Simulation summary

[HSE06 with spin–orbit coupling] Cd₀.₅₆₂₅Zn₀.₄₃₇₅Se/Cd₀.₂₅Mg₀.₇₅S₀.₆₈₇₅Se₀.₃₁₂₅ on a (001) Zn₀.₃₇₅Cd₀.₆₂₅Se substrate: CBO (second layer − the first layer) = 0.733 eV, VBO (first layer − the second layer) = 0.784 eV, calculated bandgap of the first layer = 1.67 eV, calculated bandgap of the second layer = 3.18 eV
[HSE06 with spin–orbit coupling] Ge/GaP on a (110) GaAs₀.₅P₀.₅ substrate (remark: this method failed a lab check: barrier for electrons): CBO (second layer − the first layer) = 0.411 eV; vs lab value: the interface of Ge with GaP: conduction band offset 0.77 eV (GaP's edge is the higher, (110) face, amorphous Ge on GaP(110), photoemission)
[HSE06 with spin–orbit coupling] Ga₀.₉₃₇₅In₀.₀₆₂₅As/Ga₀.₁₂₅Al₀.₈₇₅As on a (001) GaAs substrate: CBO (second layer − the first layer) = 0.239 eV, VBO (first layer − the second layer) = 0.535 eV, calculated bandgap of the first layer = 1.19 eV, calculated bandgap of the second layer = 1.96 eV
[HSE06 with spin–orbit coupling] InAs/Al0.0625Ga0.9375Sb on InAs(001): CBO (second layer − the first layer) = 0.928 eV, VBO (first layer − the second layer) = -0.576 eV, calculated bandgap of the first layer = 0.300 eV, calculated bandgap of the second layer = 0.652 eV
[HSE06 with spin–orbit coupling] AlN/Ga₀.₅₆₂₅Al₀.₄₃₇₅N on a (0001) AlN substrate: CBO (second layer − the first layer) = -0.895 eV, calculated bandgap of the first layer = 5.64 eV, calculated bandgap of the second layer = 4.26 eV
[HSE06 with spin–orbit coupling] Ga₀.₃₇₅In₀.₆₂₅As/In₀.₃₇₅Al₀.₅₆₂₅Ga₀.₀₆₂₅As₀.₃₁₂₅Sb₀.₆₈₇₅ on a (001) In₀.₆₂₅Al₀.₃₇₅As substrate: CBO (second layer − the first layer) = 1.10 eV, VBO (first layer − the second layer) = -0.475 eV, calculated bandgap of the first layer = 0.514 eV, calculated bandgap of the second layer = 1.14 eV
[a dielectric-dependent hybrid with spin–orbit coupling] SrTi₀.₇₅Sn₀.₂₅O₃/CaHfO₃ on a (001) SrTiO₃ substrate (remark: this method failed a lab check: barrier for electrons): CBO (second layer − the first layer) = 2.54 eV
[HSE06 with spin–orbit coupling] Cd₀.₂₅Zn₀.₇₅S/Cd₀.₇₅Zn₀.₂₅S on a (001) Zn₀.₅Cd₀.₅S substrate: CBO (second layer − the first layer) = -0.530 eV, VBO (first layer − the second layer) = 0.0372 eV, calculated bandgap of the first layer = 2.77 eV, calculated bandgap of the second layer = 2.28 eV
[HSE06 with spin–orbit coupling] Ge₀.₂₈₁₂₅Si₀.₇₁₈₇₅/Ge₀.₇₅Si₀.₂₅ on a (110) Si substrate: CBO (second layer − the first layer) = 0.0546 eV, VBO (first layer − the second layer) = -0.502 eV, calculated bandgap of the first layer = 0.876 eV, calculated bandgap of the second layer = 0.428 eV
[HSE06 with spin–orbit coupling] Cd₀.₅Zn₀.₅Se/Hg₀.₃₇₅Zn₀.₁₈₇₅Cd₀.₃₁₂₅Mg₀.₁₂₅Se on a (001) InP substrate: CBO (second layer − the first layer) = -0.537 eV, VBO (first layer − the second layer) = -0.231 eV, calculated bandgap of the first layer = 1.75 eV, calculated bandgap of the second layer = 0.983 eV
[HSE06 with spin–orbit coupling] In₀.₉₃₇₅Al₀.₀₆₂₅As₀.₈₇₅Sb₀.₁₂₅/In₀.₅Al₀.₅As₀.₉₃₇₅Sb₀.₀₆₂₅ on a (001) GaSb substrate: CBO (second layer − the first layer) = 0.492 eV, VBO (first layer − the second layer) = 0.142 eV, calculated bandgap of the first layer = 0.250 eV, calculated bandgap of the second layer = 0.884 eV
[HSE06 with spin–orbit coupling] ZnS0.625Te0.375/Hg0.5Zn0.4375Mg0.0625S on MgS(001): CBO (second layer − the first layer) = -1.16 eV, VBO (first layer − the second layer) = 0.761 eV, calculated bandgap of the first layer = 2.03 eV, calculated bandgap of the second layer = 1.63 eV